First-principles data

At the DFT-r2SCAN level, SrGe₂O₅ in P1̄ (remark: doubtful) shows a directionally averaged hole effective mass (harmonic mean) of 2.772 m₀.
At the optB86b-vdW level, Al₅P₂AsSb₂ in Imm2 shows a directionally averaged hole effective mass (harmonic mean) of 0.321 m₀.